Simulation summary

Compound	System	Functional	Remark	Result
beta-Ga2O3 (C2/m) containing 3.2×10²¹ selenium atoms per cubic centimeter in place of 5.56% of its oxygen atoms	periodic array of neutral dopants, site beside 3 Ga (1 of them tetrahedral), at the undoped r2SCAN lattice	r²SCAN	not checked against measurements	mean stress-free linear lattice strain 1.674 %; strain along the a axis on full cell relaxation 0.905 %; lattice strain along b if the cell were freed 1.579 %; dopant-induced linear strain perpendicular to a and b, cell relaxed 2.539 %; linear lattice dilation per unit dopant density 5.28 Å3; theoretical ΔEg from dopant-induced strain only -0.405 eV
GaAlAs2:Be (P-4m2, 12.5% of Al sites, [Be] = 1.4×10²¹ cm⁻³)	chemically ordered alloy, periodic neutral impurities, r2SCAN lattice of the undoped host	r²SCAN	not checked against measurements	mean stress-free linear lattice strain -0.544 %; (c − c₀)/c₀ expected on cell optimisation -0.552 %; stress-free strain perpendicular to c -0.539 %; linear lattice dilation per unit dopant density -3.97 Å3; theoretical ΔEg from dopant-induced strain only 0.052 eV
AlP (F-43m) with C on 1.56% of the Al sites (3.8×10²⁰ cm⁻³)	periodic array of neutral dopants, at the undoped r2SCAN lattice	r²SCAN	not checked against measurements	mean stress-free linear lattice strain -0.292 %; linear lattice dilation per unit dopant density -7.69 Å3; theoretical ΔEg from dopant-induced strain only -0.016 eV
AlN (space group P6_3mc) doped with 6.7×10²⁰ cm⁻³ of Si replacing 1.39% of the Al atoms	periodic array of neutral dopants, at the undoped r2SCAN lattice, site symmetry m	r²SCAN	not checked against measurements; another form is close in energy, and other methods may prefer it	mean stress-free linear lattice strain -0.030 %; (c − c₀)/c₀ expected on cell optimisation 0.115 %; stress-free strain perpendicular to c -0.102 %; linear lattice dilation per unit dopant density -0.44 Å3; theoretical ΔEg from dopant-induced strain only 0.020 eV